ordered VBr0.5Cl1.5 (Pmmn) by r²SCAN+rVV10 → density 3.62 g/cm3, cohesion energy 4.12 eV atom⁻¹
FeK3O3 (C2/m) by PBEsol+DMFT at 600 K, paramagnetic → maximum root-mean-square z component of the instantaneous local moment in DMFT 4.66 μ_B, maximum persistent local moment μ_loc (one Cartesian component, paramagnetic DMFT) 4.6 μ_B, PM-phase electronic gap within DMFT 3.4 eV
barium titanium sulfide (Cm) by HSE → calculated band-gap energy 0.89 eV; vs expt.: BaTiS3 (hexagonal, P63cm): band gap = 0.3 eV (approximate value)
As4Cu3La3 (I-43d) by r²SCAN+rVV10 → density 7.26 g/cm3, energy relative to competing phases 95 meV atom⁻¹, cohesion energy 4.78 eV atom⁻¹